First-principles data

amorphous InGaZnO4 bearing 6.9 OH groups per square nanometer, O atom (in C2H7OSn; bonded to H and Sn; accepting an H bond from O, donating an H bond to O) of the adsorbed product of the step O-SnMe3* + H2O → O-SnMe2(OH)* + CH4 (earlier: SnMe4 binds at O-H and loses Me as CH4), 0.86 nm⁻² coverage by r²SCAN ΔSCF on r²SCAN+rVV10 geometries (remark: not checked against measurements; one small patch, and a learned potential made the glass; the surface is metastable, as it has a lower form; the product may have lower forms) => O 1s CLS relative to O coordinated to 2 H in an isolated H2O molecule -3.79 eV, initial-state contribution to the O 1s core-level shift relative to O bonded to 2 H in gas-phase H2O -0.48 eV, O 1s final-state shift (screening part only) vs. O bonded to 2 H in H2O(g) -3.31 eV